DFT results

## monoclinic-phase HfO2 (-111), bare, then loaded with HF at 0.8 per square nanometre, recoil ejection of Hf from the surface, outward normal kick, Hf site with 6 Hf-O and 1 Hf-F bonds to the surface, 1.71 Å down from the uppermost atom, 1.31 nm² surface cell at 0 K
DFT-r2SCAN results
remark: not checked against measurements
vertical dissociation energy for removing a neutral hafnium atom at fixed geometry: 26.09 eV